First-principles data

Within r²SCAN+rVV10, a shorted capacitor of polar (Pca21) Hf0.5Zr0.5O2 (001) between Mo(110) electrodes (8 cation planes thick, ordered alloy, bcc Mo strained to fit the film, abrupt single-domain model, polarization counted from cubic fluorite, polarized from bottom to top, with one added O atom between cation planes 6 and 7 from the bottom, one per 79 Å², neutral cell) (remark: not checked against measurements; includes a change in the film far from the defect) is found to have an uncorrected E_form of the added O (reference O2, 0 K) of -1.90 eV.